Formula & Space group & Case & observed & Functional & Remark & Result \\
\hline
orthorhombic Sc$_2$GaN$_3$ & Immm & - & - & r²SCAN & - & volume 11 Å³ per atom \\
rhombohedral Sr$_6$Ca$_2$N$_4$Se & R3m & biaxially strained by +0.8% in the (0001) plane & - & HSE06 & without LO-TO splitting & top optical phonon 436 cm⁻¹ \\
tetragonal Y$_6$ZnAg & I4/mmm & - & - & PBEsol & - & bulk modulus 50 GPa \\
tetragonal CaB$_2$C$_2$ & I4/mcm & - & - & r2SCANh & - & calculated smallest direct gap 1.626 eV \\
orthorhombic Si$_3$GeS$_4$Se$_4$ & Imm2 & - & - & r2SCAN+D3(BJ) & doubtful & hole mass (harmonic mean over directions) 1.120 m_e \\
cubic Ca$_6$InGaO$_2$ & Fm$\bar{3}$m & - & - & N12 & without LO-TO splitting & top optical phonon 330 cm⁻¹ \\
NbRu2Ni & P4/mmm & - & - & HSE06 & - & elastic Debye temperature 508.2 K \\
SrAgPtSi2 & I-4m2 & - & - & LDA & - & calculated band gap 0.0 eV \\
trigonal ordered GaTe$_{0.25}$S$_{0.75}$ & P3m1 & - & - & PET-MAD-S 1.6+D3(BJ) (machine-learned potential) & - & lowest optical phonon at the zone centre (negative if imaginary) 22.45 cm⁻¹ \\
AlB2-type vanadium diboride & - & [0001], [1$\bar{1}$00] shear strain component = +4.5% & - & r²SCAN & - & lowest optical phonon at the zone centre (negative if imaginary) 433.8 cm⁻¹ \\
ilmenite sodium metaniobate & - & - & NaNbO3 (Pbcm): band gap = 3.48 eV & DD-RSH-CAM & - & calculated band gap 7.3 eV \\
orthorhombic Ta$_4$Nb$_4$MnFe & Cmmm & - & - & r²SCAN & - & lattice constant a 4.489 Å; lattice constant b 16.24 Å; lattice constant c 4.491 Å; density 12.24 g/cm³; mean distance to the nearest neighbour 2.732 Å; shortest distance from Fe to its first shell of neighbours 2.698 Å \\